## Al3PAsSb (P3m1)
PET-OMat-S (machine-learned potential) results
remark: without LO-TO splitting
highest Γ-point phonon frequency: 408 1/cm

## tetragonal ordered Rb0.5Li0.5H (P4/mmm)
PBE+SOC results
remark: without LO-TO splitting
highest Γ-point phonon frequency: 884 1/cm